When the (100) face of orthorhombic MgNb2S4 in #58 (8.6 Å film) is calculated with r²SCAN, the surface energy per unit area is 1.56 J m-2.
When P replacing O (PO) (site 3 of 7) in monoclinic La2Zr2GeO9 in #12 (1 in 18) is calculated with r2SCAN+D3(BJ)-ATM, the net magnetic moment of the simulation cell (spin only) is 1 μB and the largest atomic spin magnetic moment is 0.402 μB.
When Ir replacing Nb (IrNb) in monoclinic AlNbO4 in #12 (25% Ir) is calculated with MS2, the net magnetic moment of the simulation cell (spin only) is 2 μB and the largest atomic spin magnetic moment is 1.031 μB.
When rhombohedral LaAg2Zn in #166 is calculated with optB88-vdW (remark: doubtful: it includes the strain energy of another functional's geometry), the E_form is -0.24 eV per atom.
When Au substituting for B in AgBC4N4 in P-43m (1 in 4) is calculated with GGA-PBEsol, the substitutional energy is 3.37 eV.
When the neutral B vacancy (VB) (3-fold site) in orthorhombic Ti2NbB4 in #71 (35-atom cell) is calculated with r²SCAN, the average outward relaxation of the first-neighbor shell around the defect is 0.086 Å and the max. displacement of host atoms is 0.101 Å.
We ran r²SCAN on monoclinic MgZnGeSiO6 in #9 and found that its CBM effective mass is 0.40 m_e.
When the (100) face of tetragonal Na2Fe2OSe2 in #139 (8.0 Å film) is calculated with HSE (remark: doubtful), the CBM depth below vacuum is 2.78 eV.
When rhombohedral Sn3SiS6 in #146 is calculated with HSE (remark: doubtful: it includes the strain energy of another functional's geometry), the E_form is -0.32 eV per atom.
When the neutral Zr vacancy (VZr) (3-fold site) in monoclinic Zr4ZnO2 in #11 (28-atom cell) is calculated with r²SCAN, the average outward relaxation of the first-neighbor shell around the defect is 0.076 Å and the max. displacement of host atoms is 0.339 Å.
When rhombohedral TaWMo4Al2 in #166 is calculated with EAM (force field), the volume per atom is 16.5 Å³/atom.
When a neutral Hg vacancy in MgHgS2 in I-42d (40-atom cell, from the pure elements) is calculated with PBEsol+D3(BJ) (remark: doubtful: it includes the strain energy of another functional's geometry), the formation energy E_f is 3.69 eV.
When a neutral interstitial N atom (N_i) in tetragonal SrMg2Zn2 in #139 (25-atom cell, from the pure elements) is calculated with rMS-RPBEl (remark: doubtful: it includes the strain energy of another functional's geometry), the formation energy E_f is -0.28 eV.
We ran GGA-PBEsol on the (100) face of orthorhombic Co4Ni3 in #71 (6.1 Å film) and found that its magnetization M is 1.33 μB per atom.
When Co replacing Fe (CoFe) in a sheet of Fe2NiTe2 (1 in 8) is calculated with DFT-LDA, the DOS within ~0.4 eV of E_F is 0.873 states/eV per atom, the spin polarization ratio near the Fermi energy is -27.97 %, the net magnetic moment of the simulation cell (spin only) is 17.83 μB and the largest atomic spin magnetic moment is 2.420 μB.
When triclinic CsSnSe3 in #2 is calculated with PET-OMAD-S (machine-learned potential), the volume per atom is 34.9 Å³/atom.
We ran HSE on a (001) film of LiInF3 (about 13 Å thick (on the ordered crystal's own axes), with Al for the outermost In) (remark: doubtful: this k-mesh is coarse for a metal) and found that its WF is 4.66 eV.
When TiVO4 in Pmma is calculated with vdW-DF2, the magnetization M is 0.16 μB per atom.
We ran GGA-PBEsol on neutral antisite Al on the Ta sublattice (AlTa) in orthorhombic Ta2Zn3Al3 in #47 (32-atom cell, from the pure elements) and found that its formation energy E_f is 1.30 eV.
When monoclinic Nb4Rh4AsP3 in #6 is calculated with r²SCAN, the mean bond length at the P site for 9-fold coordination is 2.550 Å and the mean bond length at the As site for 9-fold coordination is 2.609 Å.
When monoclinic Co3In2O8 in #12 is calculated with GGA-PBEsol, the E_form is -1.29 eV per atom.
When rhombohedral CsKIn2F6 in #146 is calculated with SevenNet-l3i5 (machine-learned potential), the modulus of rigidity (Hill average) is 10.06 GPa, the VRH Young's modulus is 27.03 GPa, the highest Gamma-point phonon wavenumber of the calculated cell is 421.7 cm^-1, the excess enthalpy over a mechanical mixture of R-3 KInF3 and R-3 CsInF3 is 6.446 meV atom⁻¹, the Poisson's ratio from the Hill-averaged bulk and shear moduli is 0.343 and the longitudinal acoustic velocity (polycrystalline average) is 3.194 km/s.
We ran HSE06+D3(BJ) on HfTi2Te6 in P-31m (remark: doubtful: it includes the strain energy of another functional's geometry) and found that its E_form is -0.85 eV per atom.
When the (100) face of tetragonal InAl4N5 in #82 (7.1 Å film) is calculated with HSE, the surface energy per unit area is 3.50 J m-2.
We ran SCAN on the (11-20) face of trigonal InGaAlAs3 in #156 (4.1 Å film) (remark: doubtful: it includes the strain energy of another functional's geometry) and found that its surface energy per unit area is 0.54 J m-2.
When orthorhombic Ti3VIn2 in #38 is calculated with GGA-PBEsol, the magnetization M is 0.02 μB per atom.
We ran HSE on the (10-10) face of hexagonal CaLa2Ag6 in #191 (14.3 Å film) and found that its calculated VBM–CBM gap is 0.00 eV.
When the (010) face of monoclinic MgPb3S3Se in #8 (6.1 Å film) is calculated with GGA-PBEsol, the IP is 4.63 eV.
We ran HSE on a thin (001)-oriented layer of Sr3AgIn (about 11 Å thick ({110} on the underlying tetragonal axes), with Tl for the outermost In) and found that its calculated VBM–CBM gap is 0.00 eV.
When tetragonal HfZr2Ag in #123 is calculated with WC+SOC, the calculated VBM–CBM gap is 0.00 eV.
When the neutral Ca vacancy (VCa) (site 1 of 2) in tetragonal Ca8As5Se in #82 (28-atom cell, from the pure elements) is calculated with PET-OMAD-S (machine-learned potential), the formation energy E_f is 3.50 eV.
When the (001) face of orthorhombic BaIrIn2 in #63 (16.1 Å film) is calculated with BEEF-vdW (remark: doubtful: it includes the strain energy of another functional's geometry), the surface energy per unit area is 0.70 J m-2.